First-principles data

Au adatom on a freestanding 2H-WS2 monolayer was studied in DFT-HSE06 (remark: such sites, shapes and spins missed their lab check), where its net spin polarization N_↑ − N_↓ in the +1 charge state equals 0.0 Bohr magnetons, its shortest Au–S bond length, charge state +1 equals 2.26 angstrom, its Δz of Au above the outermost atomic plane (q = +1) equals 2.20 angstrom, its Au Bader charge, charge state +1 equals 0.35 e, its net spin polarization N_↑ − N_↓ in the 0 charge state equals 1 Bohr magnetons and its shortest Au–S bond length, charge state 0 equals 2.41 angstrom.
O vacancy with added H near the amorphous HfO2/amorphous InGaZnO4 interface (at a depth of 5.7 Å in amorphous HfO2 from interface 1) was studied in DFT-HSE06 (remark: one site in one model; the passivant doesn't stay bonded at the defect), where its net spin moment of the cell at charge +3 equals 0.00 Bohr magnetons, its minimum bond length at the H atom (H–O bond), charge state +3 equals 0.973 angstrom and its IAO atomic charge of H for the defect in charge state +3 equals 0.38 e.
Within DFT-HSE06, interstitial H near the interface of Si3N4 on the polar faces of Al0.25Ga0.75N (1.4 Å into the amorphous Si3N4 from interface 1, the metal face, (0001), of Al0.25Ga0.75N against Si3N4, bonded to 1 N at charge +1, bonded to 1 Si at charge -1) (remark: one site in one model) is found to have a net spin moment of the cell at charge +1 of 0.00 Bohr magnetons, a minimum bond length at the H atom (H–N bond), charge state +1 of 1.022 angstrom and an IAO atomic charge of H for the defect in charge state +1 of 0.31 e.
Cr_Zr defect in a free-standing 1T-ZrSe2 monolayer was studied in DFT-HSE06 (remark: such sites, shapes and spins missed their lab check), where its net spin polarization N_↑ − N_↓ in the -1 charge state equals 3 Bohr magnetons, its shortest Cr–Se bond length, charge state -1 equals 2.60 angstrom and its Cr Bader charge, charge state -1 equals 1.28 e.
Within DFT-HSE06, a Si dangling bond (backed by two Ge and one O) with added SH near the interface of HfO2/SiO2 on Si0.75Ge0.25(001) strained to Si (0.4 Å deep in Si0.75Ge0.25 from interface 4, the bottom (001) face of Si0.75Ge0.25 in contact with SiO2) (remark: one site in one model) is found to have a net spin moment of the cell at charge 0 of 0.00 Bohr magnetons.
interstitial Si near the interface of SiO2 on Si3N4 (6.6 Å into the amorphous Si3N4 from interface 2, bonded to 4 N at charge +4, bonded to 1 H + 2 N + 1 Si at charge -2) was studied in DFT-HSE06 (remark: one site in one model; the defect moves or rebonds away from this site), where its net spin moment of the cell at charge -2 equals 0.00 Bohr magnetons, its minimum bond length at the Si atom (Si–H bond), charge state -2 equals 1.447 angstrom and its IAO atomic charge of Si for the defect in charge state -2 equals 0.87 e.
Within DFT-HSE06, an O vacancy with added NH near the interface of amorphous SiO2 on amorphous InGaZnO4 (model 2) (2.3 Å into the amorphous InGaZnO4 from interface 1) (remark: one site in one model; the passivant doesn't stay bonded at the defect) is found to have a net spin moment of the cell at charge +1 of 1 Bohr magnetons and a largest local magnetic moment by Hirshfeld analysis, on N, charge state +1 of 0.80 Bohr magnetons.
Within DFT-HSE06, V_O near the m-ZrO2(001)/a-SiO2 interface (5.9 Å from interface 1 on the m-ZrO2 side, 3-fold Zr-coordinated site) (remark: one site in one model) is found to have a net spin moment of the cell at charge +1 of 1 Bohr magnetons, a d(Zr–Zr), shortest across the vacancy in the +1 charge state of 3.43 angstrom and a largest local magnetic moment by Hirshfeld analysis, on Zr, charge state +1 of 0.31 Bohr magnetons.
an O dangling bond with three Hf back bonds close to the interface of amorphous HfO2 on monolayer WS2 (at a depth of 1.5 Å in amorphous HfO2 from interface 2) was studied in HSE06+D3(BJ) (remark: one site in one model), where its net spin moment of the cell at charge -1 equals 0.00 Bohr magnetons, its minimum bond length at the O atom (O–Hf bond), charge state -1 equals 2.069 angstrom and its IAO atomic charge of O for the defect in charge state -1 equals -0.82 e.
a regular Si-Si bond with added F near the interface of nitrided SiO2 on Si(001) (Si side of interface 1, d = 1.2 Å) was studied in DFT-HSE06 (remark: one site in one model), where its net spin moment of the cell at charge -1 equals 0.00 Bohr magnetons, its minimum bond length at the F atom (F–Si bond), charge state -1 equals 1.622 angstrom and its IAO atomic charge of F for the defect in charge state -1 equals -0.55 e.
Within DFT-HSE06, a Ge dangling bond (backed by three O) near the interface of nitrided GeO2 on Ge(001) (5.1 Å into the amorphous GeO2 from interface 1) (remark: one site in one model) is found to have a net spin moment of the cell at charge 0 of 1 Bohr magnetons, a minimum bond length at the Ge atom (Ge–O bond), charge state 0 of 1.752 angstrom, an IAO atomic charge of Ge for the defect in charge state 0 of 1.24 e and a largest local magnetic moment by Hirshfeld analysis, on Ge, charge state 0 of 0.58 Bohr magnetons.
Within DFT-HSE06, Sn on Si's site in free-standing monolayer MoSi2N4 (remark: such sites, shapes and spins missed their lab check) is found to have a net spin polarization N_↑ − N_↓ in the -2 charge state of 0.0 Bohr magnetons, a shortest Sn–N bond length, charge state -2 of 2.16 angstrom and a Sn Bader charge, charge state -2 of 1.23 e.